DFT results

Q: What does GGA-PBEsol give for substitutional Li on the Ti site (Li_Ti) in L12 Pd3Ti (No. 221) (1-in-8 replacement)?
A: The substitution energy is 0.86 eV.

Task: estimate the r2SCAN+rVV10 result for substitutional Al on the Fe site (Al_Fe) in intermetallic ScMnFe4 (No. 216) (1-in-16 replacement).
Answer: substitution energy -1.20 eV

Task: estimate the PET-MAD-S 1.6 (machine-learned potential) result for substitutional Sc on the Y site (Sc_Y) in barium yttrium sulfide BaY2S3 (No. 164) (1-in-8 replacement).
Answer: substitution energy 0.59 eV

Q: What does r²SCAN give for Te substituting for Si in Ca3SiO (Imma) (1 in 6)?
A: The substitution energy is -0.45 eV.

Q: What does LDA give for substitutional Ir on the Rh site (Ir_Rh) in calcium yttrium rhodium germanide CaYRh4Ge4 (No. 65) (1-in-12 replacement) (remark: doubtful: it includes the strain energy of another functional's geometry)?
A: The substitution energy is 0.31 eV.

Q: What does SevenNet-0 (machine-learned potential) give for Zn substituting for Mg in Ca3MgO4 (Pmmm) (1 in 4)?
A: The substitution energy is 2.43 eV.

Q: What does SevenNet-0 (machine-learned potential) give for Ir substituting for Nb in ilmenite-type LiNbO3 (R-3) (1 in 8)?
A: The substitution energy is 7.20 eV.

Task: estimate the BLYP result for substitutional Ag on the Sn site (Ag_Sn) in α-PbO2-type tin(IV) oxide (No. 60) (1-in-8 replacement) (remark: doubtful: it includes the strain energy of another functional's geometry).
Answer: substitution energy 5.95 eV

Q: What does r²SCAN give for Ag substituting for Ni in ZrNi2Si2 (I4/mmm) (1 in 10)?
A: The substitution energy is 2.09 eV.

Task: estimate the HSE result for substitutional La on the Y site (La_Y) in intermetallic CaYPd4Al2 (No. 187) (1-in-4 replacement).
Answer: substitution energy 0.39 eV

Task: estimate the GGA-PBEsol result for substitutional Co on the Cu site (Co_Cu) (6-fold site) in calcium copper phosphide CaCu4P2 (No. 166) (1-in-16 replacement).
Answer: substitution energy 0.11 eV

Q: What does HSE give for substitutional Mn on the Cd site (Mn_Cd) in Cd2GeAs4 (No. 62) (1-in-8 replacement) (remark: doubtful: it includes the strain energy of another functional's geometry)?
A: The substitution energy is -0.34 eV.

Task: estimate the HSE result for substitutional Sb on the P site (Sb_P) in cristobalite-type PNO (No. 24) (1-in-12 replacement).
Answer: substitution energy 4.11 eV

Q: What does HSE give for substitutional Zn on the Ge site (Zn_Ge) in vanadium tin germanide V6SnGe (No. 200) (1-in-4 replacement)?
A: The substitution energy is 2.21 eV.

Q: What does HSE give for substitutional Mg on the Zn site (Mg_Zn) (site 1 of 2) in cadmium mercury zinc sulfide Cd2Hg3Zn3S8 (No. 81) (1-in-6 replacement) (remark: doubtful: it includes the strain energy of another functional's geometry)?
A: The substitution energy is -1.22 eV.

Task: estimate the MS-PBEl result for substitutional Bi on the Tl site (Bi_Tl) in thallium monotelluride (TlTe) (No. 15) (1-in-16 replacement) (remark: doubtful: it includes the strain energy of another functional's geometry).
Answer: substitution energy 0.43 eV

Task: estimate the OFR2 result for substitutional Sb on the Si site (Sb_Si) in ThSi2-type yttrium disilicide (No. 141) (1-in-36 replacement) (remark: doubtful: it includes the strain energy of another functional's geometry).
Answer: substitution energy 1.06 eV

Q: What does AM05 give for substitutional Al on the C site (Al_C) (site 1 of 2) in Si6C (No. 160) (1-in-8 replacement) (remark: doubtful: it includes the strain energy of another functional's geometry)?
A: The substitution energy is -0.83 eV.

Q: What does PET-OMat-S (machine-learned potential) give for substitutional Zn on the Ge site (Zn_Ge) (site 1 of 2) in titanium germanide Ti2Ge (No. 157) (1-in-9 replacement)?
A: The substitution energy is 1.81 eV.

Task: estimate the GGA-PBEsol result for substitutional Zn on the Cu site (Zn_Cu) in intermetallic DyCu4Al8 (No. 12) (1-in-8 replacement).
Answer: substitution energy 0.72 eV

Q: What does GGA-PBEsol give for substitutional N on the O site (N_O) (site 1 of 2) in sodium calcium tantalum oxide Na3Ca2TaO6 (No. 70) (1-in-12 replacement)?
A: The substitution energy is 5.58 eV.

Q: What does rVV10 give for substitutional Se on the Ge site (Se_Ge) in germanium disulphide (GeS2) (No. 137) (1-in-8 replacement)?
A: The substitution energy is 2.32 eV.

Task: estimate the r²SCAN result for substitutional Mo on the Ta site (Mo_Ta) in tantalum aluminum carbide Ta3Al2C (No. 213) (1-in-12 replacement) (remark: doubtful).
Answer: substitution energy 0.58 eV

Task: estimate the r²SCAN result for substitutional Mn on the W site (Mn_W) in scheelite-type barium tungsten oxide (No. 88) (1-in-4 replacement).
Answer: substitution energy 4.34 eV